Al₄ZnNi₂Ti (space group I4/mmm, tetragonal) by HSE → density of states within about 0.4 eV of the Fermi level 0.315 states/eV per atom
SrO2, (100) film, about 10 Å thick, with Se for the outermost O by rMS-RPBEl → electron affinity 3.08 eV
InZr₃C (space group Cmcm, orthorhombic), Ga incorporated on the In sublattice (GaIn), 1 in 6 by r²SCAN → density of states within about 0.4 eV of the Fermi level 0.596 states/eV per atom
InCo₂Hf₂, (100)-oriented film, about 7 Å thick (on the ordered crystal's own axes), with Ir for the outermost Co by DFT-LDA → work function 4.18 eV